Calculated properties

harmonic transition-state theory on optB88-vdW//rev-vdW-DF2 run on CH3OH(ads) → CH2OH(ads) + H(ads) on Ru(0001) with 0.6 nm⁻² of preadsorbed para-cymene, 1.59 nm² cell, cymene: p-cymene (remark: the same calculation in rev-vdW-DF2 missed its lab check on clean surfaces' barriers; any barrier to entering the layer is left out) finished: base-10 logarithm of the reaction probability per incident gas molecule at 300 °C, if not blocked by the layer = -3.8
harmonic transition-state theory on RPBE//rev-vdW-DF2 run on reaction Ir(C2H4)2(Cp)* → Ir(C2H4)(Cp)* + C2H4* on Ir(211) precovered with 5.5 H per nm², cell cross-section 1.82 nm^2 (remark: may be too fast, as any rise to the separated fragments isn't counted) finished: base-10 logarithm of the reaction probability per incident gas molecule at 300 °C, if not blocked by the layer = -6.9